DFT results

Compound, Functional, Nearest-neighbour distance from adsorbate Rh to surface Rh [Å], "d_min(C–Rh), adsorbate C to surface Rh [Å]", Adsorbate Rh–C bond length [Å], Adsorbate C–O bond length [Å]
Rh(CO)_ads on rhodium (111), rev-vdW-DF2, 2.51, 1.98, 1.95, 1.18